First-principles data

| Compound | Symmetry | System | Theory | Electron affinity [eV] |
|---|---|---|---|---|
| BiSb₅Se₃Te₆ | Cm | 2D sheet, 1 layer thick | revPBE+D3(BJ) | 4.1 |